crystal, space group, case, theory, remark, electron work function [eV]
NbV2C2, R-3m, "(11-20) surface plane, 7.5-Å-thick slab", HSE06 hybrid DFT, doubtful, 3.48
Ni2AgIn2, P-3m1, "(10-10) surface, 11.2 Å film", r2SCAN meta-GGA, -, 4.31
Hf2AsP, R-3m, "(10-10) surface plane, 4.3-Å-thick slab", DFT (PBEsol), -, 4.18
Mg2TaN3, C2/m, "(010) surface, 4.6 Å film", DFT (PBEsol), -, 4.74
Ir2Rh3, P21/m, "(010) surface plane, 3.8-Å-thick slab", r2SCAN meta-GGA, -, 5.37
titanium(I) fluoride (TiF), -, nanosheet, DFT-LDA, -, 4.57
Zr4CoPt, P4/mcc, "(101) surface, 4.1 Å film", HSE06 hybrid DFT, -, 3.46
Ti2CoGa3, P63/mmc, "(10-10) surface plane, 13.0-Å-thick slab", HSE06 hybrid DFT, -, 3.98